DFT results

Cs3N5W2 [P-3m1, No. 164]
functional: r2SCAN meta-GGA
formation energy: -0.58 eV/atom

Pb19Ti6RuO14I36 [P3]
functional: HSE06 hybrid DFT
calculated band gap: 2.23 eV

Cr8Se13 [P3, No. 143]
functional: r2SCAN meta-GGA
shear modulus: 33 GPa
Young's modulus: 83 GPa

Br4MgRb2 [I4/mmm, No. 139]
functional: r2SCAN+rVV10
net magnetic moment: 0.00 μB/atom